First-principles data

compound  space group  theory  energy by which FM order is favored over the best competing order [meV per magnetic atom]
Ni7O8  Cmmm, orthorhombic  r2SCAN+U  -81